crystal & system & theory & remark & log10(A / s⁻¹) for the reaction from the adsorbed state at 250 °C & log10(k/s⁻¹) from the adsorbed state at 250 °C \\
\hline
amorphous SiO2 with 4.1 OH per nm² & reaction O-[C5H13O2Si]* + Hf(OtBu)4 → O-Hf(OtBu)3* + [C5H13O2Si]OtBu (Hf(OtBu)4 = tetrakis(tert-butoxo)hafnium) at a full inhibitor layer of trimethoxy(propyl)silane (bound by Si(nPr)(OMe)3 + H* → SiC5H13O2* + CH4O; 2.8 per nm²), 1.45 nm² cell, gas at 10 Pa & transition-state theory on r²SCAN+rVV10 & not checked against measurements; from a constrained structure, not a true saddle; one patch of a glass that a learned potential made; the slab has a lower form; with estimated vibrations & 8.7 & -41.2 \\
β-Si3N4(0001) with 6.0 OH and 6.0 NH per nm², carrying the product of Mo(CO)6 → Mo(CO)5* + CO & reaction Mo(CO)5* + H2 → Mo(CO)4(H2)* + CO, 1.50 nm² cell, gas at 10 Pa & transition-state theory on r²SCAN+rVV10 & not checked against measurements; the ligand could probably leave far faster unaided; the slab has a lower form & 14.7 & 2.7 \\